With DFT (PBEsol), we obtain for Al4InN6Sc (space group Cm) (under biaxial strain of -1.5% in the (010) plane) a longest distance from N to its first shell of neighbours of 2.183 Å and a strain normal to the (010) plane of 1.321 %. With DFT (PBE), we obtain for Al2InN3 (space group Cm) (under biaxial strain of +1.2% in the (010) plane) a longest distance from N to its first shell of neighbours of 2.200 Å and a strain normal to the (010) plane of -0.749 %.